Computed values

Calculations on the lutetium oxide Lu2O3 (space group R-3) with HSE06 hybrid DFT yield a calculated minimum direct energy gap of 5.604 eV. Experimentally, Lu2O3 (Ia-3) has a band gap of 5.5 eV.

Calculations on In2GaAsBi2 (space group Imm2) with PET-MAD-S 1.6 (machine-learned potential) (remark: metallic, and in good metals electrons carry most of the heat; the lattice part leaves out scattering by electrons, so may be too high) yield a lowest optical phonon frequency at Γ (imaginary shown as negative) of 36.46 cm⁻¹, an average κ_L at 300 K of 5.290 W m⁻¹ K⁻¹ and an orientation-averaged phonon thermal conductivity at 300 K for isotopically pure material of 5.297 W m⁻¹ K⁻¹.